Simulation summary

## amorphous phase of In-Ga-Zn-O with 1:4:1 cation stoichiometry, Ga atom (bonded to 4 O; 2.67 Å from the defect) at interstitial H (charge +1; as a hydroxyl; nearest metals Zn at 2.5 Å, Ga at 2.5 Å, Ga at 2.6 Å, Zn at 2.6 Å and Ga at 2.7 Å)
DFT (r2SCAN) results
remark: not checked against measurements; a learned potential made the glass; without the cell's charged background, about 0.2 eV higher per unit of positive charge; with the core hole its sign may differ
initial-state Ga 1s binding-energy shift (relative to its element's mean in the defect-free film): -0.26 eV
initial-state Ga 1s binding-energy shift (relative to the same atom without the defect): 0.25 eV

## amorphous In-Ga-Zn oxide (In:Ga:Zn = 3:1:2), Ga atom (with a share of the trapped electrons; neighbours O at 1.86, 1.87 and 2.00 Å; nearest metal In at 2.68 Å; 2.76 Å from the defect) at interstitial H (charge -1; as a hydroxyl; nearest metals Zn at 2.6 Å, In at 2.8 Å, Ga at 2.8 Å, In at 2.8 Å and Zn at 2.9 Å)
DFT (r2SCAN) results
remark: not checked against measurements; a learned potential made the glass; it may ionize in a larger cell; metals trap two of the electrons, and in HSE06 such forms are almost never as stable as charge +1; without the cell's charged background, about 0.2 eV higher per unit of positive charge; with the core hole its sign may differ
initial-state Ga 1s binding-energy shift (relative to its element's mean in the defect-free film): -0.07 eV
initial-state Ga 1s binding-energy shift (relative to the same atom without the defect): -0.03 eV